DFT results

* C5H4F2OS2 in C2/c, under biaxial strain of +1.5% in the (100) plane, other dimensions fixed: r²SCAN+D3(BJ) (remark: doubtful) harmonic mean of the directional hole effective masses 3.910 m_e
* Pb2Sc2S3Po2 in P-3m1: rVV10 Hill shear modulus 10.24 GPa, modulus of elasticity (Hill average) 28.15 GPa, stiffness matrix element C11 63.15 GPa, stiffness matrix element C12 36.56 GPa, stiffness matrix element C13 24.71 GPa, stiffness matrix element C33 47.78 GPa